Ag5Pd5Sn2 (Pmmm), 1 + 1 superlattice by rMS-RPBEl => average DOS within approximately ±0.4 eV of the Fermi level 0.326 states/eV per atom
Rh3Ni (Pm-3m) by DFT (PBEsol) => V/N 12.9 Å^3/atom